DFT results

compound; space group; system; method; mean NN distance [Å]; mean Ge-site bond distance (CN = 3) [Å]
barium digermanide; P6/mmm; constrained to the BaSi2 lattice; DFT-r2SCAN; 2.749; 2.378